Calculated properties

formula & symmetry & system & method & result \\
\hline
Ge$_{6}$SiC & P3m1, No. 156 & under biaxial strain of -1.5% in the (0001) plane & DFT-r2SCAN & lowest optical phonon at the zone centre (negative if imaginary) 56.07 cm⁻¹ \\
CaAu$_{5}$ & F$\bar{4}$3m, No. 216 & - & DFT-r2SCAN & volume 19.7 Å³ per atom \\
ZrVSn & I4/mmm, No. 139 & - & PET-OMat-S (machine-learned potential) & bulk modulus 118 GPa \\
Rb$_{2}$AcYSe$_{4}$ & P2/m, No. 10 & - & DFT-PBEsol & bulk modulus 35 GPa \\
In$_{2}$Se (indium(I) selenide) & P$\bar{3}$m1, No. 164 & under biaxial strain of -0.5% in the (11$\bar{2}$0) plane & HSEsol & computed band gap 0.00 eV \\
LaHg$_{3}$Al & I4mm, No. 107 & +1% biaxial (001) strain at constant perpendicular cell length & r2SCAN+SOC & density of states within about 0.2 eV of the Fermi level 0.410 states/eV per atom; energy relative to the unstrained cell 2.318 meV/atom; mean in-plane stress, positive in tension 1.522 GPa \\
Sr$_{2}$TiGeO$_{6}$ & Fm$\bar{3}$m, No. 225 & - & HISS & computed smallest direct gap 5.292 eV; shear modulus (Hill average) 136.9 GPa; Young's modulus (Hill average) 338.3 GPa; Poisson's ratio (Hill average) 0.236; longitudinal speed of sound in a polycrystal 8.248 km/s; transverse speed of sound in a polycrystal 4.850 km/s \\
BaAuZn2 & R3m & - & DFT-r2SCAN & density of states within about 0.2 eV of the Fermi level 0.506 states/eV per atom; mean Fermi velocity 5.999 10⁵ m/s; Drude plasma energy (mean over directions) 5.038 eV; Drude plasma energy (in the basal plane) 5.854 eV; Drude plasma energy (along c) 2.756 eV; resistivity times mean free path, ρλ (mean over directions) 15.74 10⁻¹⁶ Ω m² \\
MoGa$_{3}$ & Pm$\bar{3}$m, No. 221 & - & DFT-PBEsol & computed band gap 0.00 eV \\
Mo4Si2CN & P-3m1 & - & DFT (LDA) & density of states within about 0.2 eV of the Fermi level 0.822 states/eV per atom \\
Ba$_{2}$VO$_{4}$ & I4/mmm, No. 139 & under biaxial strain of +2% in the (100) plane & DFT-HSE06 & computed band gap 2.23 eV \\
MnAlF$_{5}$ & Immm, No. 71 & under biaxial strain of +2.4% in the (100) plane & DFT-HSE06 & strain normal to the (100) plane -1.075 % \\